DFT (r2SCAN) gives orthorhombic Ba2UO3N in Immm, #71 an atomic volume of 18.5 Å³ per atom. DFT (r2SCAN) gives orthorhombic vanadium tungsten boride V3W3B4 in Amm2, #38 an atomic volume of 10.6 Å³ per atom. r2SCAN+rVV10 predicts that Cs2TiTeSe2 in Cmcm has an atomic volume of 36.0 Å³ per atom. DFT (r2SCAN) gives TiMnCo2Ir2Ga2 in P-4m2 an atomic volume of 13.2 Å³ per atom.